Computed values

crystal  space group  theory  result
Pt-Ag compound Pt$_3$Ag$_2$  R$\bar{3}$m  DFT (r2SCAN)  mean Bader charge on platinum atoms -0.15 e; mean Bader charge on silver atoms 0.22 e
cubic double perovskite MnO6Sr2W  Fm-3m  r2SCAN+U  mean Bader charge on strontium atoms 1.66 e; mean Bader charge on manganese atoms 1.57 e; mean Bader charge on tungsten atoms 3.18 e; mean Bader charge on oxygen atoms -1.35 e
thallium indium tin bromide (TlIn$_2$SnBr$_5$)  Cmc2$_1$  r2SCAN+rVV10  mean Bader charge on thallium atoms 0.66 e; mean Bader charge on indium atoms 0.73 e; mean Bader charge on tin atoms 1.18 e; mean Bader charge on bromine atoms -0.66 e
Nb-Ni-Sn compound NbNiSn  F$\bar{4}$3m  DFT (r2SCAN)  mean Bader charge on niobium atoms 1.11 e; mean Bader charge on nickel atoms -0.94 e; mean Bader charge on tin atoms -0.17 e
Cu$_2$Fe$_5$(PO$_4$)$_6$  P$\bar{1}$  r2SCAN+U  mean Bader charge on copper atoms 1.29 e; mean Bader charge on iron atoms 1.95 e; mean Bader charge on phosphorus atoms 3.89 e; mean Bader charge on oxygen atoms -1.49 e
Y$_4$As$_2$PTe  P2/m  r2SCAN+rVV10  mean Bader charge on yttrium atoms 1.79 e; mean Bader charge on arsenic atoms -1.89 e; mean Bader charge on phosphorus atoms -1.94 e; mean Bader charge on tellurium atoms -1.43 e
C$_{15}$H$_{10}$MnO$_7$  C2/c  r2SCAN+rVV10  mean Bader charge on manganese atoms 1.62 e; mean Bader charge on hydrogen atoms 0.32 e; mean Bader charge on carbon atoms 0.27 e; mean Bader charge on oxygen atoms -1.27 e
molybdenum cobalt phosphide (MoCoP$_2$)  P6$_3$/mmc  DFT (r2SCAN)  mean Bader charge on molybdenum atoms 0.86 e; mean Bader charge on cobalt atoms 0.20 e; mean Bader charge on phosphorus atoms -0.53 e
Mg-Co compound Mg$_2$Co  I4/mcm  DFT (r2SCAN)  mean Bader charge on magnesium atoms 1.35 e; mean Bader charge on cobalt atoms -2.71 e
Tl2SrVCl6  R-3  r2SCAN+U+rVV10  mean Bader charge on thallium atoms 0.77 e; mean Bader charge on strontium atoms 1.62 e; mean Bader charge on vanadium atoms 1.46 e; mean Bader charge on chlorine atoms -0.77 e
Y-Mg-Cu compound Y$_2$MgCu  Cmcm  DFT (r2SCAN)  mean Bader charge on yttrium atoms 1.11 e; mean Bader charge on magnesium atoms 0.10 e; mean Bader charge on copper atoms -2.32 e
thulium cobalt silicide (TmCoSi)  Pnma  DFT (r2SCAN)  mean Bader charge on thulium atoms 1.52 e; mean Bader charge on cobalt atoms -0.72 e; mean Bader charge on silicon atoms -0.80 e
Sc-Ru-Rh compound Sc$_6$Ru$_5$Rh  Immm  DFT (r2SCAN)  mean Bader charge on scandium atoms 1.49 e; mean Bader charge on ruthenium atoms -1.49 e; mean Bader charge on rhodium atoms -1.51 e
Ta-Nb-Al compound Ta$_3$Nb$_2$Al  Cmmm  DFT (r2SCAN)  mean Bader charge on tantalum atoms -0.05 e; mean Bader charge on niobium atoms 0.09 e; mean Bader charge on aluminum atoms -0.02 e
cesium barium calcium iodide (Cs$_3$BaCa$_2$I$_9$)  P$\bar{3}$m1  r2SCAN+rVV10  mean Bader charge on cesium atoms 0.88 e; mean Bader charge on barium atoms 1.48 e; mean Bader charge on calcium atoms 1.51 e; mean Bader charge on iodine atoms -0.79 e
Mg-Pd-In compound MgPd$_9$In$_2$  P4/mmm  DFT (r2SCAN)  mean Bader charge on magnesium atoms 1.62 e; mean Bader charge on palladium atoms -0.37 e; mean Bader charge on indium atoms 0.85 e
MoTe$_3$SeBr  P$\bar{1}$  r2SCAN+rVV10  mean Bader charge on molybdenum atoms 0.89 e; mean Bader charge on tellurium atoms 0.05 e; mean Bader charge on selenium atoms -0.49 e; mean Bader charge on bromine atoms -0.55 e
Y$_4$BCl$_6$  Pbam  r2SCAN+rVV10  mean Bader charge on yttrium atoms 1.83 e; mean Bader charge on boron atoms -2.56 e; mean Bader charge on chlorine atoms -0.80 e
Sr(IO$_3$)$_2$·H$_2$O  C2/c  DFT (r2SCAN)  mean Bader charge on strontium atoms 1.72 e; mean Bader charge on hydrogen atoms 0.62 e; mean Bader charge on iodine atoms 2.66 e; mean Bader charge on oxygen atoms -1.18 e
Ru-Rh-Pt compound RuRhPt$_2$  R3m  DFT (r2SCAN)  mean Bader charge on ruthenium atoms 0.24 e; mean Bader charge on rhodium atoms 0.04 e; mean Bader charge on platinum atoms -0.14 e
Ni-Pt-Bi compound NiPtBi$_6$  C2/m  r2SCAN+rVV10  mean Bader charge on nickel atoms -0.24 e; mean Bader charge on platinum atoms -0.86 e; mean Bader charge on bismuth atoms 0.18 e
NbSnSb  Fddd  DFT (r2SCAN)  mean Bader charge on niobium atoms 0.70 e; mean Bader charge on tin atoms -0.25 e; mean Bader charge on antimony atoms -0.45 e
chromium cobalt boride (Cr$_9$CoB$_6$)  I4/m  DFT (r2SCAN)  mean Bader charge on chromium atoms 0.72 e; mean Bader charge on cobalt atoms 0.01 e; mean Bader charge on boron atoms -1.08 e
Tl$_5$AtCl$_4$  C2/m  r2SCAN+rVV10  mean Bader charge on thallium atoms 0.68 e; mean Bader charge on astatine atoms -0.49 e; mean Bader charge on chlorine atoms -0.73 e